## Co2YSi2 [I4/mmm], r2SCAN-relaxed structure
HSE06 + Boltzmann transport with a constant mean free path results
remark: not checked against measurements
relative resistivity change in a transverse magnetic field (orbital effect, averaged over three axes, B times mean free path of 100 T nm): 0.26 %
relative resistivity change in a transverse magnetic field (orbital effect, averaged over three axes, B times mean free path of 1000 T nm): 10 %
orbital contribution to the longitudinal magnetoresistance at Bλ = 100 T nm, averaged over x, y and z: 0.14 %
orbital contribution to the longitudinal magnetoresistance at Bλ = 1000 T nm, averaged over x, y and z: 9.0 %

## InMgLi2 [Fm-3m], r2SCAN-relaxed structure
r²SCAN + Boltzmann transport with a constant mean free path results
remark: not checked against measurements
relative resistivity change in a transverse magnetic field (orbital effect, averaged over three axes, B times mean free path of 100 T nm): 0.73 %
relative resistivity change in a transverse magnetic field (orbital effect, averaged over three axes, B times mean free path of 1000 T nm): 28 %
orbital contribution to the longitudinal magnetoresistance at Bλ = 100 T nm, averaged over x, y and z: 0.38 %
orbital contribution to the longitudinal magnetoresistance at Bλ = 1000 T nm, averaged over x, y and z: 15 %

## δ-Al3Pd2, r2SCAN-relaxed structure
r²SCAN + Boltzmann transport with a constant mean free path results
remark: not checked against measurements
relative resistivity change in a transverse magnetic field (orbital effect, averaged over three axes, B times mean free path of 100 T nm): 0.87 %
relative resistivity change in a transverse magnetic field (orbital effect, averaged over three axes, B times mean free path of 1000 T nm): 26 %
orbital contribution to the longitudinal magnetoresistance at Bλ = 100 T nm, averaged over x, y and z: 0.36 %
orbital contribution to the longitudinal magnetoresistance at Bλ = 1000 T nm, averaged over x, y and z: 7.2 %

## Rb2LaNb2O7 [Cmcm], r2SCAN structure, axes c < b < a
LAK + Boltzmann transport with a constant mean free path results
remark: not checked against measurements
relative resistivity change in a transverse magnetic field (orbital effect, averaged over three axes, B times mean free path of 100 T nm): 0.51 %
relative resistivity change in a transverse magnetic field (orbital effect, averaged over three axes, B times mean free path of 1000 T nm): 30 %
orbital contribution to the longitudinal magnetoresistance at Bλ = 100 T nm, averaged over x, y and z: 0.73 %
orbital contribution to the longitudinal magnetoresistance at Bλ = 1000 T nm, averaged over x, y and z: 17 %

## CuYSi [P6_3/mmc], r2SCAN-relaxed structure
r²SCAN + Boltzmann transport with a constant mean free path results
remark: not checked against measurements
relative resistivity change in a transverse magnetic field (orbital effect, averaged over three axes, B times mean free path of 100 T nm): 2.0 %
relative resistivity change in a transverse magnetic field (orbital effect, averaged over three axes, B times mean free path of 1000 T nm): 66 %
orbital contribution to the longitudinal magnetoresistance at Bλ = 100 T nm, averaged over x, y and z: 0.29 %
orbital contribution to the longitudinal magnetoresistance at Bλ = 1000 T nm, averaged over x, y and z: 5.3 %

## AuY [Cmcm], geometry optimized at the r²SCAN level, axis convention a < c < b
r²SCAN + Boltzmann transport with a constant mean free path results
remark: not checked against measurements
relative resistivity change in a transverse magnetic field (orbital effect, averaged over three axes, B times mean free path of 100 T nm): 1.6 %
relative resistivity change in a transverse magnetic field (orbital effect, averaged over three axes, B times mean free path of 1000 T nm): 43 %
orbital contribution to the longitudinal magnetoresistance at Bλ = 100 T nm, averaged over x, y and z: 0.84 %
orbital contribution to the longitudinal magnetoresistance at Bλ = 1000 T nm, averaged over x, y and z: 18 %

## Li2AuBi [F-43m], r2SCAN structure
PBEsol + Boltzmann transport with a constant mean free path results
remark: not checked against measurements; the lattice has imaginary phonons at 295 K in one or more functionals
relative resistivity change in a transverse magnetic field (orbital effect, averaged over three axes, B times mean free path of 100 T nm): 3.3 %
relative resistivity change in a transverse magnetic field (orbital effect, averaged over three axes, B times mean free path of 1000 T nm): 93 %
orbital contribution to the longitudinal magnetoresistance at Bλ = 100 T nm, averaged over x, y and z: 3.2 %
orbital contribution to the longitudinal magnetoresistance at Bλ = 1000 T nm, averaged over x, y and z: 63 %

## hcp Zn [P63/mmc], r2SCAN structure
HSE06 + Boltzmann transport with a constant mean free path results
remark: not checked against measurements
relative resistivity change in a transverse magnetic field (orbital effect, averaged over three axes, B times mean free path of 100 T nm): 1.5 %
relative resistivity change in a transverse magnetic field (orbital effect, averaged over three axes, B times mean free path of 1000 T nm): 33 %
orbital contribution to the longitudinal magnetoresistance at Bλ = 100 T nm, averaged over x, y and z: 0.36 %
orbital contribution to the longitudinal magnetoresistance at Bλ = 1000 T nm, averaged over x, y and z: 11 %

## PdHf2 [Fd-3m], r2SCAN-relaxed structure
r²SCAN + Boltzmann transport with a constant mean free path results
remark: not checked against measurements; it has a gap, or nearly one, in some functional, so may be no metal
relative resistivity change in a transverse magnetic field (orbital effect, averaged over three axes, B times mean free path of 100 T nm): 2.6 %
relative resistivity change in a transverse magnetic field (orbital effect, averaged over three axes, B times mean free path of 1000 T nm): 59 %
orbital contribution to the longitudinal magnetoresistance at Bλ = 100 T nm, averaged over x, y and z: 1.2 %
orbital contribution to the longitudinal magnetoresistance at Bλ = 1000 T nm, averaged over x, y and z: 13 %

## CoNb4P [P4/mcc], r2SCAN-relaxed structure
LAK + Boltzmann transport with a constant mean free path results
remark: not checked against measurements
relative resistivity change in a transverse magnetic field (orbital effect, averaged over three axes, B times mean free path of 100 T nm): 4.3 %
relative resistivity change in a transverse magnetic field (orbital effect, averaged over three axes, B times mean free path of 1000 T nm): 110 %
orbital contribution to the longitudinal magnetoresistance at Bλ = 100 T nm, averaged over x, y and z: 1.7 %
orbital contribution to the longitudinal magnetoresistance at Bλ = 1000 T nm, averaged over x, y and z: 21 %

## Zn4Pd13La6 [Im-3m], r2SCAN-relaxed structure
r²SCAN+SOC + Boltzmann transport with a constant mean free path results
remark: not checked against measurements
relative resistivity change in a transverse magnetic field (orbital effect, averaged over three axes, B times mean free path of 100 T nm): 1.9 %
relative resistivity change in a transverse magnetic field (orbital effect, averaged over three axes, B times mean free path of 1000 T nm): 55 %
orbital contribution to the longitudinal magnetoresistance at Bλ = 100 T nm, averaged over x, y and z: 2.0 %
orbital contribution to the longitudinal magnetoresistance at Bλ = 1000 T nm, averaged over x, y and z: 38 %

## BaNiO3-type barium titanium sulfide, r2SCAN-relaxed structure
r²SCAN + Boltzmann transport with a constant mean free path results
remark: not checked against measurements; its Fermi surface is small, so slight doping could change this greatly; it has a gap, or nearly one, in some functional, so may be no metal
relative resistivity change in a transverse magnetic field (orbital effect, averaged over three axes, B times mean free path of 100 T nm): 4.9 %
relative resistivity change in a transverse magnetic field (orbital effect, averaged over three axes, B times mean free path of 1000 T nm): 170 %
orbital contribution to the longitudinal magnetoresistance at Bλ = 100 T nm, averaged over x, y and z: 1.9 %
orbital contribution to the longitudinal magnetoresistance at Bλ = 1000 T nm, averaged over x, y and z: 13 %

## Li2ZnGe [P63/mmc], r2SCAN structure
LAK + Boltzmann transport with a constant mean free path results
remark: not checked against measurements
relative resistivity change in a transverse magnetic field (orbital effect, averaged over three axes, B times mean free path of 100 T nm): 3.0 %
relative resistivity change in a transverse magnetic field (orbital effect, averaged over three axes, B times mean free path of 1000 T nm): 66 %
orbital contribution to the longitudinal magnetoresistance at Bλ = 100 T nm, averaged over x, y and z: 0.22 %
orbital contribution to the longitudinal magnetoresistance at Bλ = 1000 T nm, averaged over x, y and z: 3.4 %

## Ca2Pd2Ge [Fdd2], r2SCAN structure, axes c < a < b
r²SCAN+SOC + Boltzmann transport with a constant mean free path results
remark: not checked against measurements
relative resistivity change in a transverse magnetic field (orbital effect, averaged over three axes, B times mean free path of 100 T nm): 3.6 %
relative resistivity change in a transverse magnetic field (orbital effect, averaged over three axes, B times mean free path of 1000 T nm): 130 %
orbital contribution to the longitudinal magnetoresistance at Bλ = 100 T nm, averaged over x, y and z: 1.6 %
orbital contribution to the longitudinal magnetoresistance at Bλ = 1000 T nm, averaged over x, y and z: 18 %

## Mo6SbS8 [R-3], r2SCAN-relaxed structure
LAK + Boltzmann transport with a constant mean free path results
remark: not checked against measurements
relative resistivity change in a transverse magnetic field (orbital effect, averaged over three axes, B times mean free path of 100 T nm): 1.7 %
relative resistivity change in a transverse magnetic field (orbital effect, averaged over three axes, B times mean free path of 1000 T nm): 43 %
orbital contribution to the longitudinal magnetoresistance at Bλ = 100 T nm, averaged over x, y and z: 0.92 %
orbital contribution to the longitudinal magnetoresistance at Bλ = 1000 T nm, averaged over x, y and z: 23 %

## ZrCuSi [Pnma], r2SCAN structure, axes b < a < c
LAK + Boltzmann transport with a constant mean free path results
remark: not checked against measurements
relative resistivity change in a transverse magnetic field (orbital effect, averaged over three axes, B times mean free path of 100 T nm): 1.5 %
relative resistivity change in a transverse magnetic field (orbital effect, averaged over three axes, B times mean free path of 1000 T nm): 44 %
orbital contribution to the longitudinal magnetoresistance at Bλ = 100 T nm, averaged over x, y and z: 1.0 %
orbital contribution to the longitudinal magnetoresistance at Bλ = 1000 T nm, averaged over x, y and z: 27 %